DFT results

## Rb2CuBr7 in I4/mmm
r2SCAN+rVV10 shifted to the HSE06 gap results
α_direct at λ = 589 nm: 30 per μm